First-principles data

Q: What does r2SCAN meta-GGA give for Ag at the Σ5 (001) twist boundary in face-centred cubic Rh (solute concentration at the boundary of 1 atom/0.72 nm²) (remark: this method missed its lab check)?
A: The segregation energy from a substitutional site in bulk Rh (negative if bound) (most stable site) is -0.71 eV.